DFT results

Cd3Zn3Se2Te4 (space group Cm); r2SCAN; average volume per atom: 29.7 A^3/atom
α-germanium telluride, +1.5% shear, axes [0001] and [1-100]; PET-OMAD-S (machine-learned potential); strain-induced change in total energy: 0.834 meV per atom; σ_shear: 0.639 GPa
LuSeF (space group P4/nmm); r2SCAN; a-axis length: 3.785 Å; c: 7.036 Å; mass density: 8.991 g/cm^3; average nearest-neighbor distance: 2.567 Å; shortest Lu–X distance (X any atom): 2.425 Å
iridium monoboride (space group I41md); PET-OMAD-S (machine-learned potential); average volume per atom: 10.5 A^3/atom
GaHg2NaTe4 (space group I-42m); PBEsol (remark: without LO-TO splitting); maximum zone-center phonon frequency (no LO-TO splitting): 202 cm-1
bismuthinite (Bi2S3) (space group Pnma), -0.8% uniaxial strain along [001]; r²SCAN+D3(BJ); strain-induced change in total energy: 0.280 meV per atom; applied uniaxial stress (σ > 0 for tension): -0.459 GPa
Ga3InTe3S (space group P3m1), (0001) plane strained biaxially by +1%; rVV10; strain-induced change in total energy: 1.403 meV per atom; average in-plane stress (tensile positive): 0.722 GPa
YFeSi (space group P4/nmm); r2SCAN; softest optical mode frequency at q = 0 (negative if unstable): 139.7 cm-1
MoFeTi (space group Imma); PET-OMat-S (machine-learned potential); formation energy from the elements: -0.09 eV atom⁻¹
Ba2Pb3SnS6 (space group C2); PBEsol; effective mass of electrons: 0.20 m0
Hf3TaN (space group Pm-3m); HSE06; electronic density of states near the Fermi level (within about 0.2 eV): 0.382 states/eV per atom
Sr4GeSn (space group R-3m); r2SCAN; average volume per atom: 40.0 A^3/atom
Al2Ga2InSb5 (space group I-4m2); LDA; formation energy from the elements: -0.12 eV atom⁻¹
LaRhAs (space group I41md), -2.25% biaxial strain in the (001) plane; PBEsol+DMFT; largest long-lived d-shell local moment in the paramagnetic state: 0.071 Bohr magnetons; maximum instantaneous local moment of a d shell: 1.176 Bohr magnetons; mass enhancement m*/m: 1.072
MnFe2Ni (space group I4/mmm); r2SCAN (remark: doubtful: it relaxed to a cell whose proportions differ from the given one's by over 8%); electronic density of states near the Fermi level (within about 0.2 eV): 0.723 states/eV per atom; ⟨vF⟩: 3.797 10⁵ m/s; spin polarisation in the vicinity of the Fermi level: -53.10 %; elastic modulus C11: 137.1 GPa; elastic modulus C12: 227.5 GPa; elastic modulus C13: 115.0 GPa
AuZr2B2 (space group Cmmm); rev-vdW-DF2; electronic density of states near the Fermi level (within about 0.2 eV): 0.514 states/eV per atom
SnGeO4 (space group Pmmm); WC (remark: doubtful: it includes the strain energy of another functional's geometry); formation energy from the elements: -1.66 eV atom⁻¹
CdAu2GeSe2S2 (space group P1); HLE17; effective mass of electrons: 0.55 m0
GaCdAsS (space group R3m); PET-MAD-S 1.6 (machine-learned potential); elastic modulus C44: 25.94 GPa; Poisson's ratio (Hill): 0.293; longitudinal sound velocity vl (polycrystalline): 4.463 km/s; transverse elastic wave velocity in the polycrystal: 2.414 km/s; Debye temperature derived from elastic moduli: 278.1 K
Hf2RuZn (space group P4/mmm); r²SCAN+SOC; electronic density of states near the Fermi level (within about 0.4 eV): 0.393 states/eV per atom
Zn5SeTe4 (space group I-4); PBEsol (remark: without LO-TO splitting); maximum zone-center phonon frequency (no LO-TO splitting): 205 cm-1
PtCo3Si8 (space group Pm-3m); PET-OMAD-S (machine-learned potential); Hill-averaged shear modulus GH: 60.55 GPa; E_Hill: 161.2 GPa; maximum zone-centre phonon frequency ω_max of the modelled cell: 412.6 cm-1; enthalpy of mixing ΔH_mix from the Fm-3m end members CoSi2 and PtSi2: -9.350 meV per atom; Poisson's ratio (Hill): 0.331; longitudinal sound velocity vl (polycrystalline): 6.204 km/s
ZnSn2HgTe4 (space group C2/m); HSE06; electronic density of states near the Fermi level (within about 0.2 eV): 0.332 states/eV per atom
ZrTiCN (space group R3m), with the lattice vectors of HfZrCN; r2SCAN; ρph(300 K) in the ab plane: 30.52 μΩ·cm; e-ph resistivity at 300 K (I ∥ c): 29.21 μΩ·cm; EPC constant λ: 0.748; electron mean free path λ (300 K): 3.632 nm
SrBa2H3O3Br3 (space group R3), +2% [11-20] uniaxial strain, lateral dimensions fixed; optB88-vdW; strain-induced change in total energy: 1.694 meV per atom; applied uniaxial stress (σ > 0 for tension): 1.242 GPa
CsCl2 (space group C2/m); r2SCAN; static k value: 9.2
Au2TiSc (space group Pmma); r2SCAN (remark: doubtful: it includes the strain energy of another functional's geometry); formation energy from the elements: -0.62 eV atom⁻¹
Ca2Li2BrCl5 (space group P1); PBEsol; ε∞ (isotropic average): 3.042; zero-frequency electronic refractive index (directional average): 1.744
NaLiBe2Sb2 (space group P-3m1), +2.4% uniaxial strain along [11-20]; AM05; average volume per atom: 19.8 A^3/atom
Ga2B4As3Sb3 (space group P3m1); PBEsol; formation energy from the elements: 0.16 eV atom⁻¹
GaInSeTe (space group P3m1); HSE06+D3; average volume per atom: 30.6 A^3/atom
tin disulfide (space group R-3m), +1.5% uniaxial deformation along [1-100]; rVV10; average volume per atom: 23.8 A^3/atom